{"formula": "PmAl3", "sg": "R-3m, no. 166", "case": "(0001) slab", "xc": "r2SCAN", "surface energy [J/m²]": 1.25}
{"formula": "indium borate", "sg": "P6_322, no. 182", "case": "(11-20) slab", "xc": "r2SCAN", "surface energy [J/m²]": 1.36}
{"formula": "orthorhombic PZO", "case": "(110) slab", "xc": "r2SCAN", "surface energy [J/m²]": 0.99}
{"formula": "Pt9Ge2As6", "sg": "Fm-3m, no. 225", "case": "(110) slab", "xc": "r2SCAN+rVV10", "surface energy [J/m²]": 1.08}
{"formula": "TiSi2O6", "sg": "C2/m, no. 12", "case": "(110) slab", "xc": "r2SCAN", "surface energy [J/m²]": 0.86}
{"formula": "Ba16HgPt7O24", "sg": "Amm2, no. 38", "case": "(100) slab", "xc": "r2SCAN", "surface energy [J/m²]": 0.53}
{"formula": "LuNi4As2", "sg": "P42/mnm", "case": "(201) surface, no spin", "xc": "r2SCAN", "surface energy [J/m²]": 1.54}
{"formula": "NiRh3Al5O", "sg": "I-4m2, no. 119", "case": "(001) slab, spin-paired calculation", "xc": "r2SCAN", "remark": "perhaps lowered by a distortion", "surface energy [J/m²]": 2.00}
{"formula": "CsPt3In5Ga", "sg": "Pmmn, no. 59", "case": "(001) slab", "xc": "r2SCAN+rVV10", "surface energy [J/m²]": 0.11}
{"formula": "Rh4SnBi4Sb3", "sg": "P1, no. 1", "case": "(11-1) slab", "xc": "r2SCAN+rVV10", "surface energy [J/m²]": 1.11}
{"formula": "Cs2AgNdCl6", "sg": "Fm-3m, no. 225", "case": "(110) slab", "xc": "r2SCAN+rVV10", "surface energy [J/m²]": 0.28}
{"formula": "SnGe2", "sg": "P-3m1", "case": "(01-11) surface", "xc": "r2SCAN", "surface energy [J/m²]": 0.84}